DFT results

| Crystal | Space group | Method | Plasma frequency [eV] | Rms Fermi velocity [×10⁵ m/s] | Resistivity times mean free path [×10⁻¹⁶ Ω m²] | Lowest plasma frequency [eV] | Highest plasma frequency [eV] | Resistivity times mean free path along best axis [×10⁻¹⁶ Ω m²] |
|---|---|---|---|---|---|---|---|---|
| Mg4Rh2Ag3 | P-3m1 | r2SCAN | 5.35 | 7.75 | 14.1 | 4.59 | 5.70 | 13.0 |